alpha-Al2O3, Co(Al) center, isotropic average, defect density 1e20 cm-3, -1 charge state, 3 unpaired spins, electron-phonon scattering not included
functional: HSE06 (partly with r²SCAN force constants) + T-matrix and Boltzmann transport
remark: the same calculation in r2SCAN missed its lab check on dopants that give free carriers; leaves out scattering by the defect's spin or reorientation
lattice thermal conductivity κL at 300 K in the mass-only approximation for defect scattering: 34.1 W/mK

3C-SiC, Gd(Si) center, -1 charge state, excluding phonon scattering by free carriers
functional: r²SCAN + T-matrix and Boltzmann transport
remark: this method missed its lab check on dopants that give free carriers; the defect's scattering is probably a little low
lattice contribution to the thermal conductivity at 300 K with 1 × 10¹⁷ defects per cm³: 500 W/mK
lattice thermal conductivity (LTC) with 1 × 10^18 defects/cm^3 at T = 300 K: 473 W/mK
phononic thermal conductivity at 300 K with 1 × 10¹⁹ defects per cubic centimetre: 367 W/mK
lattice thermal conductivity (LTC) with 1 × 10^20 defects/cm^3 at T = 300 K: 169 W/mK

α-Ga2O3 (R-3c), Y on Ga's site, neutral, 1e20 defects/cm³, averaged over directions
functional: PBEsol (partly with r²SCAN force constants) + T-matrix and Boltzmann transport
remark: the same calculation in r2SCAN missed its lab check
lattice thermal conductivity κL at 300 K for a boundary mean free path of 20 nm: 5.30 W/mK
lattice thermal conductivity κL at 300 K for a boundary mean free path of 100 nm: 7.86 W/mK
lattice thermal conductivity κL at 300 K for a boundary mean free path of 1000 nm: 11.3 W/mK